1. cubic antiperovskite Ba3SnO: BLYP+D3 (remark: doubtful: it includes the strain energy of another functional's geometry) energy of formation -1.70 eV/atom
2. MgFePt2 (Pmmm): PET-OMat-S (machine-learned potential) energy of formation -0.50 eV/atom
3. CsCl-type NiMn: r²SCAN energy of formation -0.31 eV/atom
4. IrCd4 (Ccce, no. 68): WC (remark: doubtful: it includes the strain energy of another functional's geometry) energy of formation 0.22 eV/atom
5. Hg2SnGeAs2P2 (P-4, no. 81), 2/2 superlattice: SG4 energy of formation 0.05 eV/atom
6. HfZrTiRuN4 (P2/m, no. 10), 1/1 superlattice: PET-MAD-S 1.6 (machine-learned potential) energy of formation -1.37 eV/atom
7. Pt3Rh3Mg4In2 (Pmma, no. 51), 2/2 superlattice: HSE energy of formation -0.79 eV/atom
8. HfNiCuAl (P-3m1, no. 164): HSE energy of formation -0.50 eV/atom
9. HfTiSeTe3 (Pm): HSE06+D3(BJ) (remark: doubtful: it includes the strain energy of another functional's geometry) energy of formation -0.98 eV/atom
10. SrSe2Te (P-421m): HSE energy of formation -1.07 eV/atom
11. Hf2CuPd (P2_1/m, no. 11), 2/2 superlattice: GGA-PBEsol energy of formation -0.42 eV/atom
12. CaMgPb2P4 (P2221), 2 + 2 superlattice: PET-OMAD-S+D3(BJ) (machine-learned potential) energy of formation -0.04 eV/atom
13. Sr2La2CoRh (C2/m, no. 12), 2/2 superlattice: HSE energy of formation -0.14 eV/atom
14. Sc2InS (P6_3/mmc, no. 194): GGA-PBEsol energy of formation -1.27 eV/atom
15. BaSrFe2Co2P4 (C222, no. 21), 2/2 superlattice: HSE energy of formation -0.52 eV/atom
16. Sr2Rh (Fm-3m, no. 225): MS-B86bl (remark: doubtful: it includes the strain energy of another functional's geometry) energy of formation 0.04 eV/atom
17. La2Ir2Zn (Immm, no. 71): SevenNet-0 (machine-learned potential) energy of formation -0.68 eV/atom
18. Mg2Ag2AsP (P4/nmm, no. 129), 2/2 superlattice: LDA (remark: doubtful: it includes the strain energy of another functional's geometry) energy of formation -0.27 eV/atom
19. LaIrPdSb2 (P4/nmm, no. 129): MACE-MPA-0 (machine-learned potential) energy of formation -0.83 eV/atom
20. Ag4PtAu (P-3m1, no. 164), 4/4 superlattice: r²SCAN energy of formation -0.04 eV/atom
21. Mg2TiGeO6 (C2/m, no. 12), 1/1 superlattice: r²SCAN energy of formation -2.71 eV/atom
22. VCrN (P-31m), 2 + 2 superlattice: PET-OMat-S (machine-learned potential) energy of formation -0.73 eV/atom
23. BaAuP (I-4m2, no. 119): r²SCAN energy of formation -0.97 eV/atom
24. Ti2Au (I4/mmm, no. 139): r²SCAN energy of formation -0.38 eV/atom